First-principles data

interstitial carbon at the asymmetric Σ27 grain boundary (1 -4 1)/(-11 -4 5) in body-centred cubic tungsten (35.4° misorientation), MLFF-screened site, rank 1 out of 77 counting from the most stable, areal solute concentration 0.78 atoms/nm²
functional: PBEsol + Landauer transport
remark: the same calculation in r2SCAN missed its lab check on pure metals' clean boundaries; the solute changed the boundary's structure
specific resistance added to the clean boundary's: 0.068 fΩ m²
specific resistance: 1.43 fΩ m²
mean electron reflection probability (incident from the (1 -4 1) grain): 57.8 %
mean electron reflection probability (incident from the (-11 -4 5) grain): 56.9 %
Landauer conductance per area: 0.4004 ×10¹⁵ S/m²